Formula & System & Theory & Remark & Shortest Cu–Cu bond length [Å] & d$_{max}$(Cu–Cu) [Å] & Length of the Cu-Ga bond to the adsorbed species [Å] & Length of the Cu-I bond to the adsorbed species [Å] \\
\hline
adsorbate-free Cu (111) facet & surface Cu atom (bonded to 9 Cu, and to Ga and I of the adsorbate; level with the adsorbate-free surface's top heavy atom) beside reacted GaI3 (split into GaI (on Cu) and 2 × I (on Cu)), coverage 1.14 per nm² & r2SCAN+rVV10 & other products may be lower & 2.49 & 2.55 & 2.76 & 2.84 \\